Simulation summary

## SiMe4 adsorbed on amorphous Al2O3 with 7.2 OH per nm², molecular adsorbate, areal density 0.90 nm⁻²
rev-vdW-DF2//r2SCAN+rVV10 results
remark: not checked against measurements; one small patch, and a learned potential made the glass; the surface is metastable, as it has a lower form
adsorption energy (negative if bound): -0.49 eV

## (CH3)3CNH2* → CH3C(CH2)(CH3)NH2* + H* on W(110)
optB88-vdW//rev-vdW-DF2 results
remark: the same calculation in rev-vdW-DF2 missed its lab check
activation barrier from the adsorbed reactant: 0.68 eV
energy of the transition state relative to the gas-phase reactant: -0.78 eV

## Ti-substituted Pca2₁ ZrO2, 6.25% of cation sites, (001) layer under equibiaxial strain of +3%, one Zr30Ti2O64 special quasi-random cell, domain-wall-free switching through Pbcm with oxygen displaced across the cation layers
DFT (LDA) results
remark: the same calculation in r2SCAN+rVV10 missed its lab check; real films switch at far lower fields
intrinsic coercive field from the path's steepest slope (forward): 13.0 MV/cm
intrinsic coercive field from the path's steepest slope (backward): 13.0 MV/cm

## free pair of neutral potassium and titanium atoms, head-on approach along the lowest potential curve found, at the stated c.m. energy
scalar-relativistic LDA results
remark: not checked against measurements
distance of closest approach (at 1000 eV): 0.4773 Å
distance of closest approach (at 3000 eV): 0.3152 Å

## otherwise clean germanium(111)-2×2 with adatoms, reaction Cl* + H* → HCl(g) (recombinative desorption) at an adatom and the nearest rest atom (Ge-Cl and Ge-H), surface cell area 1.66 nm²
r2SCAN+rVV10 results
zero-point correction to the activation barrier: -0.11 eV
zero-point correction to the reaction energy (to the separated products): -0.06 eV

## Al–ligand bond scission in Al(N(CH3)2)Cl* yielding AlCl* and N(CH3)2* on the Al/Rh-terminated (110) surface of RhAl
optB88-vdW//rev-vdW-DF2 results
remark: the same calculation in rev-vdW-DF2 missed its lab check
activation barrier from the adsorbed reactant: 0.76 eV

## rutile TiO2 (space group P4_2/mnm), interstitial Na atom (Na_{i})
DD-RSH-CAM results
remark: a lower state may be missing; this method missed its lab check
transition level above valence band (+1/0): 3.46 eV
transition level below conduction band (+1/0): 0.62 eV

## PdSi (space group Pnma), interstitial Si
RPBE + transition-state theory with r2SCAN vibrations results
remark: the same calculation in r2SCAN missed its lab check on diffusion in compounds; its lowest form is Si on Pd's site plus Pd interstitial; a lower path may exist
log10 of the defect's own diffusion coefficient in cm²/s at 300 °C (along a): -8.0

## CH-covered Si-terminated ZrSi2(021) (c < a < b setting), 0.92 nm² surface supercell
rev-vdW-DF2 results
remark: not checked against measurements; the surface itself rearranges
mean formation energy per adsorbate (8.7 per nm², against CH4(g) and H2(g)): 1.43 eV
mean formation energy per adsorbate (10.9 per nm², against CH4(g) and H2(g)): 1.58 eV

## non-crystalline In–Ga–Zn oxide with [In]:[Ga]:[Zn] = 2:3:1, O atom (bonded to 1 Ga and 3 Zn at 1.88 to 2.11 Å), pristine, quenched model 1
DFT (r2SCAN) results
remark: such values missed their lab check; a learned potential made the glass
quadrupole coupling C_Q of ¹⁷O: -2.12 MHz
field-gradient asymmetry η: 0.82

## gaseous MnCl3, name: manganese trichloride
ωB97M-V//ωB97X-D3(BJ) results
remark: spin-contaminated
Cl 3p share of the orbital emptied by vertical ionization: 79 %
Mn 3d share of the orbital emptied by vertical ionization: 20 %
root-mean-square radius of the orbital emptied by vertical ionization: 1.9 Å

## Cl⁻ production by DEA to gas-phase RuClBr with RuBr as the neutral fragment
ωB97M-V//ωB97X-D3(BJ) results
remark: not checked against measurements
thermochemical threshold energy at 0 K: 0.14 eV

## SeEt2 adsorbed on bare Cu(111), molecular adsorbate, areal density 1.14 nm⁻²
vdW-DF2 results
remark: the same calculation in r2SCAN+rVV10 missed its lab check
adsorption energy (negative if bound): -0.75 eV

## tetragonal W5Si3 (space group I4/mcm), substitutional C (C_W) in the off-centre configuration, W-16k site
r2SCAN + defect scattering theory results
remark: not checked against measurements; spin-orbit coupling would change it
residual resistivity in the dilute limit (averaged over directions): 50.9 μΩ cm per at.%
residual resistivity in the dilute limit (along a): 50.3 μΩ cm per at.%
residual resistivity in the dilute limit (along c): 52.1 μΩ cm per at.%

## bare (100) face of TiN, reaction Ru(EtCp)2 → C14H17Ru* + H* (by C-H scission, on the surface's metal atoms; Ru(EtCp)2 = bis(ethylcyclopentadienyl)ruthenium) at a full inhibitor layer of butanal (bound by butanal → C4H7O* + ½ H2; 5.6 per nm²), less one molecule per cell,, 1.78 nm² surface unit cell
rev-vdW-DF2//r2SCAN+rVV10 results
remark: not checked against measurements
reaction energy (from the separated reactants to the adsorbed products): 1.98 eV

## one Mn atom on free-standing monolayer 1H-MoTe2 with O in place of one Te of the upper face
r2SCAN+rVV10 results
remark: this method missed its lab check
binding energy (at its deepest site, against the free atom, positive if bound): 1.90 eV
energy relative to the free atom (at the transition state for passing through): -0.42 eV
energy relative to bulk Mn (at its deepest site): 1.55 eV
energy relative to bulk Mn (at the transition state for passing through): 3.04 eV
energy relative to an adatom on the pristine sheet (at its deepest site): -1.05 eV
energy relative to an adatom on the pristine sheet (at the transition state for passing through): 0.43 eV

## SiHCl adsorbed on the (110) facet of tetragonal-phase MoSi2 terminated by molybdenum and silicon
RPBE//rev-vdW-DF2 results
remark: the same calculation in rev-vdW-DF2 missed its lab check; some starts fell apart, so it may be short-lived
formation energy (against SiH4(g), HCl(g) and H2(g)): -1.28 eV

## amorphous form of InGaZnO4, O atom (bonded to 1 Ga and 2 Zn; to 1 In, 1 Ga and 2 Zn without the defect; 3.36 Å from the defect) at an O vacancy (charge +2; the missing O was bonded to 1 In, 1 Ga and 1 Zn; nearest metals In at 2.2 Å, Ga at 2.4 Å, Zn at 2.7 Å, Zn at 2.8 Å and In at 3.2 Å)
HSE06 on r2SCAN geometries results
remark: such values missed their lab check; a learned potential made the glass
quadrupole coupling C_Q of ¹⁷O: 5.42 MHz

## gaseous ZrCp2⁻, quartet, anion of: bis(cyclopentadienyl)zirconium
B2GP-PLYP-D3(BJ)//ωB97X-D3(BJ) results
electronic energy of the doublet relative to the quartet: 0.26 eV

## amorphous form of Ga2O3, O atom (bonded to 3 Ga; 1.52 Å from the defect) at interstitial H (charge +1; as a hydroxyl; nearest metals Ga at 2.2 Å, Ga at 2.3 Å, Ga at 2.6 Å, Ga at 2.9 Å and Ga at 2.9 Å)
HSE06 on r2SCAN geometries results
remark: such values missed their lab check; a learned potential made the glass; includes a lasting rearrangement of the glass
quadrupole coupling C_Q of ¹⁷O: 4.75 MHz

## reaction HF* + O* → OH* + F* on Al-terminated θ-CuAl2(001)
RPBE//rev-vdW-DF2 results
remark: not checked against measurements
reaction energy (each species adsorbed separately): -0.93 eV

## surface step CH2C(O)CHC(CH)O* + O* → CH2C(O)CHC(C)O* + OH* on the (321) face of molybdenum
optB88-vdW//rev-vdW-DF2 results
remark: the same calculation in rev-vdW-DF2 missed its lab check
activation barrier from the separately adsorbed reactants: 1.20 eV

## Cl/Si0.5Ge0.5(100)-(2×1) at a coverage of 1 Cl per dimer atom, recoil ejection of Cl from the surface, PKA: Cl with 1 Cl–Si bond to the surface, depth from topmost atom: 0.11 Å, E_PKA = 5.278 eV, direction: outward normal, cell: 1.22 nm², temperature: 0 K, one trajectory
r2SCAN molecular dynamics results
rise of the Cl (at 10.02 fs): 0.52 Å
rise of the Cl (at 22.23 fs): 1.05 Å
rise of the Cl (at 37.58 fs): 1.57 Å
rise of the Cl (at 58.19 fs): 2.08 Å
rise of the Cl (at 82.04 fs): 2.52 Å

## free pair of neutral scandium and gold atoms, most stable electronic state found, E = 0 for the dissociated atoms
scalar-relativistic r2SCAN results
remark: not checked against measurements
interaction energy (0.3 Å apart): 9374.1 eV
interaction energy (0.35 Å apart): 6286.2 eV
interaction energy (0.4 Å apart): 4319.8 eV
interaction energy (0.45 Å apart): 3044.7 eV
interaction energy (0.5 Å apart): 2205.4 eV
interaction energy (0.6 Å apart): 1232.8 eV